{"compound": "rutile NiF2", "space_group": "P42/mnm", "experiment": "ordered moment = 2 μB (rutile, for Ni)", "method": "r²SCAN", "maximum local moment m_max [Bohr magnetons]": 1.71, "saturation magnetization [T]": 0.00, "magnetic energy difference ΔE = E_other − EFM (lowest-energy other order) [meV per magnetic atom]": -31}
{"compound": "TiNbSi3Sb", "space_group": "#63", "method": "r²SCAN", "V/N [Å^3/atom]": 16.3}